Simulation summary

[GGA-PBEsol] Hf3Zr3PdSb2 (space group P-62m): D(E) averaged from about 0.2 eV below to about 0.2 eV above E_F = 0.626 states/eV per atom
[HSE] CsKInBi (space group R3m), pressure: 2 GPa: electron effective mass m* = 0.36 m_e